formula  symmetry  functional  electron Fermi-surface complexity factor from one-shot GW  minimum eigenvalue of the G0W0 electron effective mass tensor [m₀]  G₀W₀ conduction-band effective mass in the heavy-mass direction [m₀]  assured electron complexity factor (G0W0)  assured G0W0 electron DOS effective mass [m₀]
Cd₂SnSiAs₄  I4̄  G0W0 from r2SCAN  0.9  0.06  0.06  0.9  0.05
TiSn2O6  P42/mnm  G0W0 from r2SCAN  1.2  0.56  1.86  1.2  1.20